vdW-DF-cx predicts that LaY2O4 in Cmcm has a density of states within about 0.4 eV of the Fermi level of 0.227 states/eV per atom.